DFT results

crystal; symmetry; case; method; remark; result
clean Ru(0001) surface; -; band of the umbrella of CH3 bonded to three Ru (one mode per cell) at the reacting site after the step NMe2* → NMe* + CH3* (earlier: NMe2 is adsorbed alone), 1.0 nm² cell; r2SCAN+rVV10; "not checked against measurements; the product may have lower forms"; IIR per cell (E ⊥ surface) 16 km/mol
ordered Ga₀.₂₅Al₀.₇₅P; P-43m; Pt(Al) center, an ordered alloy; DD-RSH-CAM; -; "zero-phonon line for hole capture in charge state -1 1.30 eV; lattice relaxation energy for hole capture by the -1 charge state 0.23 eV; average phonon energy for hole capture in charge state -1 31 meV; lower bound on the electron–phonon coupling strength (Huang–Rhys S) for hole capture at defect charge -1 7.3; crossing-point barrier for nonradiative multiphonon hole capture by the center in charge state -1 1.25 eV; emission maximum assuming radiative hole capture by a center of charge -1 1.07 eV"
(001)-oriented polar orthorhombic Hf₀.₅Zr₀.₅O₂ (space group Pca2_1) between short-circuited titanium-terminated TiN(111) electrodes; -; 8 cation planes thick, ordered alloy, at +1% biaxial strain, rock-salt TiN strained to fit the film, abrupt single-domain model, polarization counted from cubic fluorite; spin-polarized r2SCAN+rVV10 on geometries relaxed without spin; the same calculation in HSE06 missed its lab check; "Φn (P pointing away from the interface) 0.76 eV; electron injection barrier at the electrode to which the polarization points 0.69 eV; Φp (P pointing away from the interface) 3.85 eV; hole Schottky barrier height with polarization pointing toward the interface 3.92 eV"
β-gallia; -; N(O)–Liᵢ center, charge +1, spin 1/2, on the O site with 3 Ga at a mean 1.87 Å, about C1 symmetry; PBEsol on HSE06 geometries; -; "total spin population on the Ga atoms -0.01 electrons; total spin population on the Li atoms 0.00 electrons; total spin population on the N atoms 0.80 electrons; total spin population on the O atoms 0.20 electrons"
m-HfO₂(-111) + 10.7 HCl nm⁻² (added to the bare surface); -; recoil ejection of HCl from the surface, kick along the outward normal to the group HCl as a whole, which has no covalent bonds to the surface and whose Cl lies 2.95 Å below the highest atom, 1.31 nm² cell at 0 K, one trajectory after a recoil of 0.4301 eV; r2SCAN molecular dynamics; may be off, as the trajectory didn't conserve energy well; "vertical displacement of HCl at 34.3 fs 0.51 Å; vertical displacement of HCl at 70.3 fs 1.01 Å; vertical displacement of HCl at 107.8 fs 1.5 Å; vertical displacement of HCl at 149.8 fs 2.01 Å; vertical displacement of HCl at 194.8 fs 2.52 Å; vertical displacement of HCl at 241.3 fs 3 Å"
C on Se's site beside a vacancy of Se across the layer in free-standing monolayer 2H-MoSe₂; -; -; HSE; "a lower bound, as the guest's own compounds aren't counted; not checked against measurements"; "E_f (q = 0), Mo-rich, μ_C from graphite 2.64 eV; E_f (q = 0), Se-rich, μ_C from graphite 4.95 eV"
reaction Rh(CH2CHCH2)(CO)2* → Rh(CH2CCH2)(CO)2* + H* on Si-terminated MnP-type RhSi(011) (axes b < a < c) precovered with 12.6 H per nm²; -; 1.58 nm² cell; harmonic transition-state theory on optB88-vdW//rev-vdW-DF2; "the same calculation in rev-vdW-DF2 missed its lab check on clean surfaces' barriers; the layer rearranges into a higher form than its reference, and a lower one may exist; the barrier may be too low, as DFT didn't follow the whole path; may be too fast, as any rise to the separated fragments isn't counted"; "log10 of the forward rate constant in s⁻¹ at 200 °C -5.9; log10 of the forward rate constant in s⁻¹ at 300 °C -2.4; log10 of the forward rate constant in s⁻¹ at 400 °C 0.0; log₁₀ of the reaction probability per gas-surface collision at 300 °C, without blocking by the layer -10.4"
indium zinc oxide (amorphous, 1 In per 3 Zn); -; Zn atom (bonded to 4 O at 1.93 to 2.08 Å), defect-free, quenched sample 5; r²SCAN; "such values missed their lab check; a learned potential made the glass"; "⁶⁷Zn C_Q 32.9 MHz; EFG tensor asymmetry 0.27"